DFT results

crystal  space group  case  lab value  method  remark  result
β-indium sulfide  -  Hg on the In site (Hg(In)) (site 2 of 3), 1 in 16  -  r²SCAN  -  lattice constant a 7.665 Å; lattice constant c 32.84 Å; mean distance from the doped site to its 4 nearest neighbours 2.543 Å; change in volume per atom 0.286 %
AlB2-type yttrium diboride  -  Ga on the B site (Ga(B)), 1 in 16  -  r²SCAN  -  lattice constant a 3.354 Å; lattice constant c 3.900 Å; mean distance from the doped site to its 3 nearest neighbours 2.104 Å; change in volume per atom 4.267 %
Co1 Hf1 Ni1 Si3  No. 160  -  -  r²SCAN  -  lattice constant a 3.864 Å; lattice constant c 20.08 Å
Al2 As3 Ga2 Sb1  No. 8  -  -  r²SCAN  -  lattice constant a 7.091 Å; lattice constant b 4.097 Å; lattice constant c 26.87 Å
YGa6AlN8  P-42m  -  -  HSE  -  lattice constant a 4.579 Å; lattice constant c 9.146 Å
Au1 Cu1  No. 221  -  Au1 Cu1 (tetra-auricupride, P4/mmm): density = 15.03 g/cm³  r²SCAN  -  lattice constant a 3.072 Å; density 14.92 g/cm³; mean distance to the nearest neighbour 2.661 Å; shortest distance between two atoms 2.661 Å
Cu1 O2 Sc1  -  (11-20) film, about 10 Å thick  -  GGA-PBEsol  -  lattice constant a 5.546 Å; lattice constant b 5.939 Å; mean distance to the nearest neighbour 1.863 Å; height between the outermost atoms 7.900 Å
Cu1 Ga1 V2  No. 11  -  -  r²SCAN  -  lattice constant a 3.983 Å; lattice constant b 3.161 Å; lattice constant c 8.371 Å; density 7.417 g/cm³; mean distance to the nearest neighbour 2.541 Å; β of the conventional cell 92.42 °
IrNi6Cu  P4/mmm  Zn substituting for Ir, 1 in 4  -  r²SCAN  -  lattice constant a 3.551 Å; lattice constant c 7.044 Å; mean distance from the doped site to its 12 nearest neighbours 2.511 Å; change in volume per atom -0.707 %
Au2 Ga1 Sr5  No. 69  -  -  r²SCAN  -  lattice constant a 11.83 Å; lattice constant b 11.85 Å; lattice constant c 15.53 Å
Nb5 Te1  No. 12  -  -  r²SCAN  -  lattice constant a 4.592 Å; lattice constant b 13.76 Å; lattice constant c 3.512 Å
F6 Hg2 Tl1 W1  No. 71  -  -  r²SCAN  -  lattice constant a 5.991 Å; lattice constant b 7.553 Å; lattice constant c 9.608 Å; density 6.901 g/cm³; mean distance to the nearest neighbour 2.252 Å; shortest distance between two atoms 1.893 Å
IrCo5  Cm  -  -  GGA-PBEsol  -  lattice constant a 9.164 Å; lattice constant b 2.543 Å; lattice constant c 5.927 Å
Ba2 Ge4 Ir1 Pt3  No. 115  Cs on the Ba site (Cs(Ba)), 1 in 8  -  r²SCAN  doubtful: the cells may differ in a second way, such as a distortion that only some of them made, so their differences needn't come from the stated change  lattice constant a 4.403 Å; lattice constant c 11.01 Å; mean distance from the doped site to its 16 nearest neighbours 3.560 Å; change in volume per atom 3.335 %
magnesium tetraboride  No. 62  Co on the B site (Co(B)) (4-fold site), 1 in 32  -  r²SCAN  -  lattice constant a 5.728 Å; lattice constant b 4.380 Å; lattice constant c 7.278 Å; mean distance from the doped site to its 4 nearest neighbours 1.921 Å; change in volume per atom 2.777 %
Al3 As8 Ga4 In1  No. 6  Sn on the Al site (Sn(Al)) (site 1 of 3), 1 in 6  -  r²SCAN  -  lattice constant a 7.056 Å; lattice constant b 4.100 Å; lattice constant c 13.50 Å; mean distance from the doped site to its 4 nearest neighbours 2.627 Å; change in volume per atom 2.457 %